trimethylsilylated α-cristobalite SiO2(101) (2.4 OSiMe3/nm², 2.4 OH/nm²), N atom (in a molecule with no bond to the surface; bonded to 2 C and Sn; one of 3 alike) of intact adsorbed Sn(NMe2)4, 0.61 nm⁻² coverage
functional: HSE06 ΔSCF on r2SCAN+rVV10 geometries
remark: not checked against measurements; one of several forms of this termination; at best metastable, as a reacted form is lower
N 1s core-level shift relative to N bonded to 2 C and Sn in gas-phase Sn(NMe2)4: -0.53 eV

a-InGaZnO4 (6.9 OH/nm²), N atom (in a molecule with no bond to the surface; bonded to 2 C and Si; accepting an H bond from O) of intact adsorbed SiH3(NiPr2), 0.86 nm⁻² coverage
functional: r2SCAN ΔSCF on r2SCAN+rVV10 geometries
remark: not checked against measurements; one small patch, and a learned potential made the glass; the surface is metastable, as it has a lower form
N 1s XPS chemical shift vs. the N atom bonded to 2 C and Si in the free SiH3(NiPr2) molecule: -0.29 eV
initial-state term of the N 1s core-level shift versus N with 2 C and Si neighbours in SiH3(NiPr2) vapour: 0.81 eV
screening contribution to the N 1s CLS relative to gas-phase SiH3(NiPr2) (N bonded to 2 C and Si): -1.10 eV

slab of Al0.25Ga0.75N with Si3N4-covered polar faces, N atom (bonded to 3 Si at 1.65 to 1.71 Å; 4.6 Å from the defect's centre; 3.7 Å into the amorphous Si3N4 from the interface at the N face (000-1) of Al0.25Ga0.75N) at an N vacancy (charge -1; 0.8 Å into the Al0.25Ga0.75N from the interface at the N face (000-1) of Al0.25Ga0.75N) in a stack
functional: HSE06 ΔSCF
remark: atoms' shifts narrowly missed their lab check; one small model of the interface; includes this model's interface dipole
N 1s XPS chemical shift relative to the average binding energy inside defect-free Al0.25Ga0.75N: -0.55 eV

Ru(0001)-(2×2) with 0.25 ML of O in hcp sites, N atom (bonded to 2 C and Zr; one of 2 alike) of intact adsorbed ZrCp(NMe2)3, 0.99 nm⁻² coverage
functional: r2SCAN ΔSCF on r2SCAN+rVV10 geometries
remark: not checked against measurements; the hole is probably overscreened in this small cell
core-level N 1s binding-energy shift (relative to N bonded to 2 C and Zr in gaseous ZrCp(NMe2)3, a mean over 3 such atoms, after adding the adsorbate-free surface's work function): 0.05 eV
final-state (screening) part of the N 1s shift (relative to N bonded to 2 C and Zr in gaseous ZrCp(NMe2)3, a mean over 3 such atoms, after adding the adsorbate-free surface's work function): -1.48 eV

Si2N2O on Si(001), N atom (bonded to 4 Si at 1.84 to 1.88 Å; 1.8 Å from the defect's centre; 2.9 Å into the amorphous Si2N2O from the interface) at a Si dangling bond (backed by two N and one O) (charge +1; 3.6 Å into the amorphous Si2N2O from the interface) in a stack
functional: HSE06 ΔSCF
remark: atoms' shifts narrowly missed their lab check; one small model of the interface
N 1s CLS vs. mean BE inside defect-free a-Si2N2O: 1.87 eV

hydroxyl-covered m-HfO2(-111) with terminal OH at 2.3/nm², bridging OH at 2.3/nm² and H2O at 2.3/nm², N atom (in C4H13N2Si; bonded to 2 C and Si, and to Hf of the surface) of the adsorbed product of the step O-H* + SiH(NMe2)3 → O-SiH(NMe2)2* + HNMe2, 0.76 nm⁻² coverage
functional: HSE06 ΔSCF on r2SCAN+rVV10 geometries
remark: not checked against measurements; the product may have lower forms
shift in nitrogen 1s binding energy from that of nitrogen bonded to 2 C and Si in tris(dimethylamino)silane vapour: -0.05 eV

amorphous Al2O3 with 7.2 OH per nm², N atom (in C12H33HfN4; bonded to 2 C and Hf; one of 3 alike) of reacted Hf(NEtMe)4 (turned into C12H33HfN4 (with H from the slab, on O)), coverage 0.45 per nm²
functional: HSE06 ΔSCF on r2SCAN+rVV10 geometries
remark: not checked against measurements; one small patch, and a learned potential made the glass; the surface is metastable, as it has a lower form; other products may be lower
N 1s binding energy shift vs. N bound to 2 C and Hf in gaseous TEMAH: 0.10 eV

α-GaN, complex formed by lithium on the gallium site and indium on the gallium site, charge -2, atom: N with 2 Ga at 1.87 Å, 1 Li at 2.00 Å and 1 In at 2.06 Å, 2.0 Å from the defect
functional: r2SCAN ΔSCF
remark: such values missed their lab check
N 1s core-level shift (CLS) referenced to the ideal bulk crystal: -1.91 eV
initial-state contribution to the N 1s core-level shift relative to the perfect crystal: -1.91 eV
final-state contribution to the N 1s core-level shift relative to the perfect crystal: 0.00 eV

bare TiN(100) surface, N atom (bonded to 2 C and Sn, and to Ti of the surface) of intact adsorbed Sn(NMe2)4, 0.86 nm⁻² coverage
functional: r2SCAN ΔSCF on r2SCAN+rVV10 geometries
remark: not checked against measurements; at best metastable, as a reacted form is lower
vacuum-referenced N 1s binding-energy shift (using the adsorbate-free surface work function) relative to N bonded to 2 C and Sn in gaseous Sn(NMe2)4: -0.95 eV
N 1s core-level shift excluding final-state screening (vs. N coordinated to 2 C and one Sn in Sn(NMe2)4 gas, adsorbate-free substrate work function added): 1.43 eV
final-state (screening) part of the N 1s shift (relative to N bonded to 2 C and Sn in gaseous Sn(NMe2)4, after adding the adsorbate-free surface's work function): -2.38 eV

clean W(110), N atom (bonded to 2 C and Si) of intact adsorbed SiH3(NiPr2), 0.88 nm⁻² coverage
functional: PBEsol ΔSCF on r2SCAN+rVV10 geometries
remark: not checked against measurements; partly dissociated, with a bond stretched by over 18%; at best metastable, as a reacted form is lower
ΔBE(N 1s) vs. N bonded to 2 C and Si in SiH3(NiPr2)(g) (adsorbate-free surface work function added): -0.71 eV

clean (101) face of TiO2 in the anatase structure, N atom (bonded to 3 F, and to Ti of the surface) of intact adsorbed NF3, 0.86 nm⁻² coverage
functional: HSE06 ΔSCF on r2SCAN+rVV10 geometries
remark: not checked against measurements; at best metastable, as a reacted form is lower; less sure, as electrons probably drifted into a level that the hole pulls down
N 1s binding energy shift relative to N bonded to 3 F in gas-phase NF3: -0.79 eV

Si3N4 on the polar faces of GaN, N atom (bonded to 4 Ga at 1.93 to 1.98 Å; 3.1 Å from the defect's centre; 6.0 Å into the GaN from the interface at the N face (000-1) of GaN) at an N vacancy (charge +1; 6.0 Å into the GaN from the interface at the N face (000-1) of GaN) in a stack
functional: PBEsol ΔSCF on HSE06 geometries
remark: atoms' shifts narrowly missed their lab check; one small model of the interface
change in the same atom's N 1s binding energy on introducing the defect: 0.38 eV
contribution of initial-state effects to the nitrogen 1s XPS shift compared with the same atom without the defect: 0.49 eV
screening part of the defect-induced N 1s core-level shift (same atom, with vs. without the defect): -0.11 eV

clean Ti(0001), N atom (in C2H6N; bonded to 2 C, and to 2 Ti of the surface) of reacted SiMe2(NMe2)2 (split into C4H10NSi (on Ti), 2 × H (on Ti) and C2H6N (on Ti)), 0.84 nm⁻² coverage
functional: r2SCAN ΔSCF on r2SCAN+rVV10 geometries
remark: not checked against measurements; other products may be lower
vacuum-referenced N 1s binding-energy shift (work function of the adsorbate-free surface added) vs. gas-phase SiMe2(NMe2)2 (N bonded to 2 C and Si): -0.51 eV
initial-state part of the N 1s shift (relative to N bonded to 2 C and Si in gaseous SiMe2(NMe2)2, after adding the adsorbate-free surface's work function): 2.33 eV
final-state (screening) part of the N 1s shift (relative to N bonded to 2 C and Si in gaseous SiMe2(NMe2)2, after adding the adsorbate-free surface's work function): -2.84 eV

Si0.5Ge0.5(100)-(2×1):H with one H per dimer atom, N atom (in C9H17N2Zr; bonded to 2 C and Zr; one of 2 alike) of the adsorbed product of the step Si-H* + ZrCp(NMe2)3 → Si-Zr(C5H5)(NMe2)2* + HNMe2, 0.82 nm⁻² coverage
functional: r2SCAN ΔSCF on r2SCAN+rVV10 geometries
remark: not checked against measurements; one random arrangement of the alloy; the product may have lower forms
N 1s core-level shift (CLS) vs. gas-phase CpZr(NMe2)3 N bonded to 2 C and Zr, mean of 3 alike atoms: -0.13 eV
initial-state part of the N 1s shift (relative to N bonded to 2 C and Zr in gaseous ZrCp(NMe2)3, a mean over 3 such atoms): 1.22 eV
final-state (screening) part of the N 1s shift (relative to N bonded to 2 C and Zr in gaseous ZrCp(NMe2)3, a mean over 3 such atoms): -1.35 eV

SiO2/Si3N4, N atom (bonded to 3 Si at 1.75 to 1.90 Å; 3.2 Å from the defect's centre; 3.1 Å into the amorphous Si3N4 from the interface) at an O vacancy (charge 0; 0.3 Å into the amorphous Si3N4 from the interface) in a stack
functional: r2SCAN ΔSCF on HSE06 geometries
remark: atoms' shifts narrowly missed their lab check; one small model of the interface
N 1s CLS vs. mean BE inside defect-free a-Si3N4: 0.39 eV

HfO4Zr (Pc, No. 7), complex formed by nitrogen on the oxygen site and lanthanum on the hafnium site, polar orthorhombic phase, Hf and Zr in alternate (001) planes, charge +2, on the O site with 2 Hf at 2.12 to 2.24 Å and 2 Zr at 2.15 to 2.26 Å, atom: N with 2 O at 1.44 to 1.45 Å, 1 Hf at 2.13 Å, 1 Zr at 2.24 Å and 1 La at 2.77 Å, part of the defect
functional: PBEsol ΔSCF on r2SCAN geometries
remark: such values missed their lab check
N 1s XPS chemical shift vs. N on the O site (q = -1): 5.94 eV